Computed values

zinc blende GaAs, uniaxial ε_[110] = +2.4%, ε⊥ = 0 by bond-order (force field) → energy relative to the unstrained cell 5.310 meV/atom, uniaxial stress, positive in tension 3.076 GPa
CsBr₂F (space group P4/mmm, No. 123), +2% equibiaxial strain in (001) by r2SCAN → energy relative to the unstrained cell 2.142 meV/atom, mean in-plane stress, positive in tension 0.595 GPa
KF (space group Fm-3m, No. 225), (001) biaxial strain, ε∥ = +2%, ε⊥ = 0 by PBEsol+D3(BJ) → energy relative to the unstrained cell 4.365 meV/atom, mean in-plane stress, positive in tension 1.850 GPa
rhombohedral GeTe, +2% equibiaxial strain in (0001) by PBE → energy relative to the unstrained cell 5.637 meV/atom, mean in-plane stress, positive in tension 1.675 GPa
AlTi₂N MAX phase, -2.4% equibiaxial strain in (0001) by PET-OMAD-S (machine-learned potential) → energy relative to the unstrained cell 14.23 meV/atom, mean in-plane stress, positive in tension -7.764 GPa
Mg₂SrSb₂ (space group P-3m1, No. 164), (0001) biaxial strain, ε∥ = +2%, ε⊥ = 0 by PET-OMat-S+D3(BJ) (machine-learned potential) → energy relative to the unstrained cell 7.502 meV/atom, mean in-plane stress, positive in tension 1.936 GPa
rhombohedral TiBaO₃, +1.5% strain applied along the [0001] axis by PBEsol → energy relative to the unstrained cell 1.884 meV/atom, uniaxial stress, positive in tension 3.405 GPa
delafossite GaCuO₂, (0001) biaxial strain, ε∥ = +2%, ε⊥ = 0 by LDA → energy relative to the unstrained cell 6.538 meV/atom
vacancy-ordered double perovskite SnCs₂Cl₆, (001) biaxial strain, ε∥ = +1%, ε⊥ = 0 by r2SCAN → energy relative to the unstrained cell 0.093 meV/atom, mean in-plane stress, positive in tension 0.262 GPa
CaCd2P2 (space group P-3m1), +1.2% biaxial strain in the (0001) plane by LDA → energy relative to the unstrained cell 2.749 meV/atom, mean in-plane stress, positive in tension 1.843 GPa
anatase TiO₂, +4.5% equibiaxial strain in (110) by Buckingham (force field) → energy relative to the unstrained cell 27.19 meV/atom, mean in-plane stress, positive in tension 8.304 GPa
brucite (MgH₂O₂), +1% strain applied along the [11-20] axis by PET-OMat-S+D3(BJ) (machine-learned potential) → energy relative to the unstrained cell 0.342 meV/atom, uniaxial stress, positive in tension 1.433 GPa
LiInO2 (space group I41/amd), -1% biaxial strain in the (001) plane by PET-OMAD-S (machine-learned potential) → energy relative to the unstrained cell 1.651 meV/atom, mean in-plane stress, positive in tension -2.381 GPa
NaCl-type SrS, -1.5% equibiaxial strain in (001) by SevenNet-0 (machine-learned potential) → energy relative to the unstrained cell 4.705 meV/atom, mean in-plane stress, positive in tension -1.878 GPa
body-centered tetragonal In, +2% strain applied along the [100] axis by r2SCAN (remark: doubtful) → energy relative to the unstrained cell -0.422 meV/atom
ordered Mg₀.₅Zn₀.₅O (space group P-4m2, No. 115), -0.8% equibiaxial strain in (100) by PET-OMat-S+D3(BJ) (machine-learned potential) → energy relative to the unstrained cell 1.010 meV/atom, mean in-plane stress, positive in tension -1.692 GPa